Q: What does PBEsol give for NbW₇ in P2/m, monoclinic?
A: The near-Fermi-level density of states (DOS, window half-width ≈ 0.2 eV) is 0.419 states/eV per atom.